DFT results

Compound & Symmetry & Case & Method & Result \\
\hline
NiAl & Pm-3m, #221 & freestanding 1.82-nm-thick (110)-oriented thin film, thickness: 9 atomic layers, adsorbate: O (ordered, top side only), coverage: 8.6 atoms/nm² & r2SCAN meta-GGA & perpendicular offset Δz of O above the highest-lying atom of the film 0.80 Å; shortest O–Al adsorbate–substrate distance 1.77 Å; shortest O–Ni adsorbate–substrate distance 1.95 Å \\
CoAl & Pm-3m, #221 & freestanding 0.8-nm-thick (110)-oriented thin film, thickness: 4 atomic layers, adsorbate: O (ordered, top side only), coverage: 8.9 atoms/nm² & GGA-PBEsol & perpendicular offset Δz of O above the highest-lying atom of the film 0.86 Å; shortest O–Al adsorbate–substrate distance 1.80 Å; shortest O–Co adsorbate–substrate distance 1.88 Å \\